Within r²SCAN+rVV10, layered hexagonal (held flat) AlN with Ca on 16.7% of the cation sites and Zr on 16.7% of the cation sites (stress-free, one quasi-random Al32Ca8Zr8N48 cell) is found to have a Bader charge of Al (average) of 2.50 e, a Bader charge of Ca (average) of 1.40 e, a Bader charge of Zr (average) of 2.30 e and a Bader charge of N (average) of -2.28 e.

monoclinic (P21/c) HfO2 with Al on 6.25% of the cation sites and compensating vacancies on 1.56% of the O sites (clamped to the polar phase's (001) plane at +1% biaxial strain, in its own lowest orientation, one quasi-random Hf30Al2O63 cell) was studied in r²SCAN+rVV10, where its Bader charge of Al (average) equals 2.59 e, its Bader charge of Hf (average) equals 2.72 e and its Bader charge of O (average) equals -1.38 e.

Within r²SCAN+rVV10, wurtzite-structure AlN with 4.17% of its cation sites occupied by Sb (stress-free, one quasi-random Al46Sb2N48 cell) is found to have a Bader charge of Al (average) of 2.50 e, a Bader charge of Sb (average) of 1.48 e and a Bader charge of N (average) of -2.46 e.

wurtzite-type AlN with calcium substituted on 8.33% and zirconium on 8.33% of the cation sites ((0001) film at +1% biaxial strain, one quasi-random Al40Ca4Zr4N48 cell) was studied in r²SCAN+rVV10, where its Bader charge of Al (average) equals 2.49 e, its Bader charge of Ca (average) equals 1.44 e, its Bader charge of Zr (average) equals 2.30 e and its Bader charge of N (average) equals -2.39 e.

Within r²SCAN+rVV10, magnesium-substituted zincblende Al0.75Sc0.25N with a cation-site dopant fraction of 18.8% balanced by vacancies at 6.25% of the nitrogen positions (stress-free, one quasi-random Al27Sc12Mg9N45 cell) is found to have a Bader charge of Al (average) of 2.46 e, a Bader charge of Sc (average) of 1.86 e, a Bader charge of Mg (average) of 1.65 e and a Bader charge of N (average) of -2.31 e.

the tetragonal P42/nmc phase of HfO2 in which aluminum replaces 12.5% of the cations, filling consecutive cation planes normal to the polar phase's b axis one at a time, and 3.12% of the oxygen atoms are removed for charge balance (stress-free, Hf28Al4O62 cell) was studied in r²SCAN+rVV10, where its Bader charge of Al (average) equals 2.59 e, its Bader charge of Hf (average) equals 2.73 e and its Bader charge of O (average) equals -1.40 e.

Within r²SCAN+rVV10, wurtzite-type AlN with magnesium substituted on 25% and tantalum on 12.5% of the cation sites ((0001) film at +3% biaxial strain, one quasi-random Al30Mg12Ta6N48 cell) is found to have a Bader charge of Al (average) of 2.49 e, a Bader charge of Ta (average) of 2.52 e, a Bader charge of Mg (average) of 1.70 e and a Bader charge of N (average) of -2.30 e.

Within r²SCAN+rVV10, yttrium-doped AlN, rocksalt phase, doping level 4.17% of cation sites (stress-free, one quasi-random Al46Y2N48 cell) is found to have a Bader charge of Al (average) of 2.54 e, a Bader charge of Y (average) of 1.96 e and a Bader charge of N (average) of -2.52 e.